Computed values

## rhombohedral NbZrCN (space group R3m)
DFT (PBE) results
ΔHf: -1.1 eV atom⁻¹

## LiBSe2 (space group P3m1)
DFT-LDA results
ΔHf: -0.3 eV atom⁻¹